1. TiRuF$_{6}$ (R$\bar{3}$): r2SCAN+U single-crystal elastic constant C11 57.6 GPa, single-crystal elastic constant C12 -18.0 GPa, single-crystal elastic constant C13 22.6 GPa, single-crystal elastic constant C33 74.5 GPa, single-crystal elastic constant C44 54.1 GPa, single-crystal elastic constant C14 -29.4 GPa
2. Ba$_{3}$Ga$_{2}$Sn$_{2}$ (Immm): DFT (r2SCAN) single-crystal elastic constant C44 18.0 GPa, single-crystal elastic constant C55 16.7 GPa, single-crystal elastic constant C66 31.2 GPa
3. C$_{15}$H$_{19}$ClO$_{3}$ (P$\bar{1}$): r2SCAN+rVV10 single-crystal elastic constant C45 1.0 GPa, single-crystal elastic constant C46 1.6 GPa, single-crystal elastic constant C56 0.7 GPa
4. lithiomarsturite (LiCa$_{2}$Mn$_{2}$Si$_{5}$O$_{14}$(OH)): r2SCAN+U single-crystal elastic constant C24 10.3 GPa, single-crystal elastic constant C25 0.8 GPa, single-crystal elastic constant C26 3.9 GPa, single-crystal elastic constant C34 18.2 GPa, single-crystal elastic constant C35 11.4 GPa, single-crystal elastic constant C36 4.5 GPa
5. Ti$_{3}$Cu$_{2}$Al$_{4}$ (C2/m): DFT (r2SCAN) single-crystal elastic constant C44 97.5 GPa, single-crystal elastic constant C55 81.8 GPa, single-crystal elastic constant C66 88.1 GPa, single-crystal elastic constant C15 -9.0 GPa, single-crystal elastic constant C25 -4.4 GPa, single-crystal elastic constant C35 -11.4 GPa
6. SrSnS$_{2}$ (P2$_{1}$/c): r2SCAN+rVV10 single-crystal elastic constant C44 19.4 GPa, single-crystal elastic constant C55 11.5 GPa, single-crystal elastic constant C66 12.6 GPa, single-crystal elastic constant C15 -2.0 GPa, single-crystal elastic constant C25 -0.6 GPa, single-crystal elastic constant C35 -11.4 GPa
7. Au2ZnAl (P4mm): DFT (r2SCAN) single-crystal elastic constant C11 125 GPa, single-crystal elastic constant C12 103 GPa, single-crystal elastic constant C13 90.2 GPa, single-crystal elastic constant C33 255 GPa, single-crystal elastic constant C44 57.1 GPa, single-crystal elastic constant C66 53.9 GPa
8. Ir3PdSn4 (P2/m): DFT (r2SCAN) single-crystal elastic constant C46 -1.4 GPa
9. Sc$_{6}$BiSb$_{2}$Se$_{3}$ (C2/m): DFT (r2SCAN) single-crystal elastic constant C46 -10.0 GPa
10. Nb$_{2}$MoGe$_{6}$ (C222): DFT (r2SCAN) single-crystal elastic constant C11 302 GPa, single-crystal elastic constant C12 70.4 GPa, single-crystal elastic constant C13 79.5 GPa, single-crystal elastic constant C22 289 GPa, single-crystal elastic constant C23 89.4 GPa, single-crystal elastic constant C33 398 GPa
11. LaYPd$_{2}$ (Amm2): DFT (r2SCAN) single-crystal elastic constant C44 22.9 GPa, single-crystal elastic constant C55 34.8 GPa, single-crystal elastic constant C66 28.4 GPa
12. Sc$_{3}$RuGa$_{2}$AlGe$_{2}$ (Amm2): DFT (r2SCAN) single-crystal elastic constant C11 207 GPa, single-crystal elastic constant C12 79.5 GPa, single-crystal elastic constant C13 76.2 GPa, single-crystal elastic constant C22 187 GPa, single-crystal elastic constant C23 51.8 GPa, single-crystal elastic constant C33 188 GPa
13. Zr$_{2}$Pd$_{2}$Al (C2/c): DFT (r2SCAN) single-crystal elastic constant C11 229 GPa, single-crystal elastic constant C12 116 GPa, single-crystal elastic constant C13 99.9 GPa, single-crystal elastic constant C22 168 GPa, single-crystal elastic constant C23 131 GPa, single-crystal elastic constant C33 201 GPa
14. Ba$_{2}$PO$_{3}$N (Pnma): DFT (r2SCAN) single-crystal elastic constant C11 149 GPa, single-crystal elastic constant C12 57.3 GPa, single-crystal elastic constant C13 52.5 GPa, single-crystal elastic constant C22 125 GPa, single-crystal elastic constant C23 49.2 GPa, single-crystal elastic constant C33 128 GPa
15. AgRh(SO$_{4}$)$_{2}$ (C2/m): DFT (r2SCAN) single-crystal elastic constant C44 26.8 GPa, single-crystal elastic constant C55 17.3 GPa, single-crystal elastic constant C66 36.1 GPa, single-crystal elastic constant C15 -11.1 GPa, single-crystal elastic constant C25 -18.2 GPa, single-crystal elastic constant C35 -17.5 GPa
16. Bi4V2O11 (P1): r2SCAN+rVV10 single-crystal elastic constant C45 -2.0 GPa, single-crystal elastic constant C46 -6.9 GPa, single-crystal elastic constant C56 2.0 GPa